cubic perovskite CsCaCl3 in Pm-3m / PBE0 / theoretical smallest valence-to-conduction band separation at the same k-point 7.64 eV
rock-salt PbSe in Fm-3m, on the r2SCAN+rVV10 structure / evGW0 / theoretical smallest valence-to-conduction band separation at the same k-point 0.93 eV; vs lab value: smallest direct gap = 0.29 eV (rocksalt, 300 K, direct)
K2Zn(CN)4 in Fd-3m / PBE0 / theoretical smallest valence-to-conduction band separation at the same k-point 8.72 eV
wurtz-stannite Cu₂CdSiS₄, on the r2SCAN structure / LC-ωPBE / theoretical smallest valence-to-conduction band separation at the same k-point 7.26 eV; vs lab value: band gap = 2.45 eV (orthorhombic)